{"compound": "bare Cu(111) surface relative to amorphous SiO2 with 4.1 OH nm⁻²", "system": "initial uptake of Hf(NO3)4 after the inhibitor acetylacetone (enol) (100 Pa; a full layer wherever it stays), precursor at 10 Pa", "method": "transition-state theory on optB88-vdW//r²SCAN+rVV10 (no better than guessing on published processes)", "remark": "r2SCAN+rVV10 missed its lab check on sticking probabilities; first steps on ideal surfaces, not a film's selectivity; one patch of a glass that a learned potential made; the slab has a lower form; this approach missed its lab check on selectivity; uptake on Cu(111) may be too high", "log10 of the uptake rate on Cu(111) over that on SiO2 (250 °C)": 2.4, "log10 of the uptake rate on Cu(111) over that on SiO2 (350 °C)": 3.0}